First-principles data

When AuCuAs (space group P4/nmm) is calculated with GGA-PBEsol, the density of electronic states g(E) within roughly 0.2 eV on either side of the Fermi level is 0.357 states/eV per atom.

We ran AM05 on NaGaOTe (space group R3m) (under 2 GPa pressure) and found that its density of electronic states g(E) within roughly 0.2 eV on either side of the Fermi level is 0.578 states/eV per atom.